At the r²SCAN with spin–orbit coupling level, positive charge carriers (holes) in triclinic Hf₇O₁₆Zr (space group P1) shows a Seebeck coefficient at 900 K (doping 1e+18 per cm³) of 813 μV/K, a Seebeck coefficient at 900 K (doping 1e+19 per cm³) of 615 μV/K, a Seebeck coefficient at 900 K (doping 1e+20 per cm³) of 417 μV/K and a Seebeck coefficient at 900 K (doping 1e+21 per cm³) of 225 μV/K.

According to r²SCAN with spin–orbit coupling, Ag3PO4 (space group Pmn21) (remark: The undoped crystal's own electrons and holes change the coefficient by 10 μV/K or more up to 10¹⁹ per cm³ at 600 K and up to 10²⁰ at 900 K, and the second set's often at heavier doping and lower temperature too. Those values, of which some even have their sign reversed, hang on the gap, and on giving electrons and holes the same relaxation time. r2SCAN usually makes a gap too narrow. HSE06 gives these bands a gap of 1.85 eV) has a undoped Seebeck coefficient with scattering by density of states (600 K) of -523 μV/K and a undoped Seebeck coefficient with scattering by density of states (900 K) of -344 μV/K.

At the r²SCAN+rVV10 level, monoclinic AsS₃Si (space group C2/m) shows a computed band gap of 1.93 eV.

At the r2SCAN level, B2 CoTi (at a temperature of 600 K) shows a frequency below which heat is carried (50%) of 165 cm-1 and a frequency below which heat is carried (90%) of 257 cm-1.